Calculated properties

Formula, Space group, System, Functional, Remark, Result
orthorhombic GeSiTaTi, Pmmn, -, PET-OMat-S (machine-learned potential), -, bulk elastic modulus 144 GPa
thortveitite-type scandium pyrogermanate, -, -, DFT-PBE, -, V/N 12.8 Å^3/atom
(100) FeB-type hafnium monosilicide surface, Pnma, film thickness 10.2 Å, DFT-PBEsol, -, electronic density of states near the Fermi level (within about 0.2 eV) 0.515 states/eV per atom
MoTe2, -, "Sb substituting for Te in a sheet, 12.5% Sb", revTPSS, "doubtful: the moment doesn't fit the electron count, so bands are partly filled on this k-mesh", net spin magnetisation per cell 0.714 μB; largest atomic spin magnetic moment 0.147 μB
monoclinic C3Ge2Si3Sn2, Cm, "neutral Li interstitial defect (Li_i), 30-atom supercell, elemental reference states", DFT-PBEsol, -, formation energy E_f 0.45 eV
rhombohedral ordered AlP0.5Sb0.5, R3m, -, DFT-PBEsol, -, calculated lowest direct band-gap energy E_dir 0.388 eV
WMoO6, Pmn21, "sheet, 1 layer", DFT (r2SCAN), doubtful: it includes the strain energy of another functional's geometry, ΔE_f -2.14 eV per atom
triclinic ordered Bi2S1.5Te1.5, P-1, "neutral Bi antisite on the Te site (Bi_Te) (6-fold site), cell size N_atoms = 30", PBE+D3(BJ), -, calculated ε(lowest unoccupied) − ε(highest occupied) 0.000 eV